Simulation summary

We ran RPBE ΔSCF on r2SCAN+rVV10 geometries on a C atom (in C3H8N; bonded to 3 H and N) of reacted Zr(NEtMe)4 (split into C9H24N3Zr (on Mo and O) and C3H8N (on Mo)) on half-monolayer (2×1) phase of O in triply coordinated sites on Mo(110) (θ = 0.55 nm⁻²) (remark: not checked against measurements; other products may be lower) and found that its core-level C 1s binding-energy shift (relative to C bonded to 3 H and N in gaseous Zr(NEtMe)4, a mean over 4 such atoms, after adding the adsorbate-free surface's work function) is -0.82 eV.
When a C atom (in CF; bonded to F, and to 4 W of the surface) of reacted CF3 (split into CF (on W) and 2 × F (on W)) on bare W(110) (coverage 0.88 per nm²) is calculated with r2SCAN ΔSCF on r2SCAN+rVV10 geometries (remark: not checked against measurements; other products may be lower), the core-level C 1s binding-energy shift (relative to C bonded to 4 H in gaseous CH4, after adding the adsorbate-free surface's work function) is -1.40 eV, the initial-state part of the C 1s shift (relative to C bonded to 4 H in gaseous CH4, after adding the adsorbate-free surface's work function) is 3.51 eV and the final-state (screening) part of the C 1s shift (relative to C bonded to 4 H in gaseous CH4, after adding the adsorbate-free surface's work function) is -4.91 eV.
When a C atom (in a molecule with no bond to the surface; bonded to H, 2 C and Ru; one of 5 alike) of intact adsorbed (2,4-dimethylpentadienyl)(ethylcyclopentadienyl)ruthenium on NH2/NH-terminated β-Si3N4(0001) with 6.0 NH2 nm⁻² and 6.0 NH nm⁻² (θ = 0.67 nm⁻²) is calculated with r2SCAN ΔSCF on r2SCAN+rVV10 geometries (remark: not checked against measurements), the core-level C 1s binding-energy shift (relative to C bonded to H, 2 C and Ru in gaseous Ru(EtCp)(dmpd), a mean over 5 such atoms) is -0.55 eV, the initial-state part of the C 1s shift (relative to C bonded to H, 2 C and Ru in gaseous Ru(EtCp)(dmpd), a mean over 5 such atoms) is 0.12 eV and the final-state (screening) part of the C 1s shift (relative to C bonded to H, 2 C and Ru in gaseous Ru(EtCp)(dmpd), a mean over 5 such atoms) is -0.67 eV.
When a C atom (in C4F5; bonded to 2 C and F; C-C 1.37 to 1.40 Å, C-F 1.42 Å) of reacted hexafluorobutadiene (split into C4F5 (on Mg and O) and F (on Mg)) on clean (100)-oriented MgO surface (θ = 0.71 nm⁻²) is calculated with HSE06 ΔSCF on r2SCAN+rVV10 geometries (remark: not checked against measurements; other products may be lower), the core-level C 1s binding-energy shift (relative to C bonded to 2 C and F in gaseous C4F6) is -3.34 eV.